Simulation summary

With DFT-HSE06, we obtain for Sr7CaNi4 in P1 (remark: doubtful: it includes the strain energy of another functional's geometry) an energy of mixing from Ca2Ni and Sr2Ni in the C2/m structure of 3.950 meV/atom.